With DD-PBE0 on HSE06 geometries, we obtain for a Mg–C defect pair (Mg_Si–C_i) in 4H-SiC (4H polytype, charge -1, spin 1/2, on the quasi-cubic site of Si, about Cs symmetry, nucleus: C with 3 Si at 1.82 Å and 1 Mg at 2.05 Å, 2.95 Å from the atom with the most spin, mean of 2 alike) a ¹³C Fermi contact term a of 7.84 MHz, a ¹³C anisotropic hyperfine parameter b (A∥ = a + 2b) of 1.38 MHz and a N↑ − N↓ in the atom's Voronoi cell of 0.011 electrons.
With hybrid DFT (HSE06), we obtain for an Al–C defect pair (Al_C–C_i) in cubic diamond (C) (charge -2, spin 1/2, about Cs symmetry, nucleus: C with 3 C at 1.32 to 1.44 Å and 1 Al at 2.04 Å, part of the defect, 1.32 Å from the atom with the most spin) a ¹³C Fermi contact term a of -25.7 MHz, a ¹³C anisotropic hyperfine parameter b (A∥ = a + 2b) of -2.15 MHz, a N↑ − N↓ in the atom's Voronoi cell of 0.001 electrons, a spin-up minus spin-down s occupation in the atom's PAW sphere of -0.004 electrons and a Np↑ − Np↓ in the atom's PAW sphere of -0.014 electrons.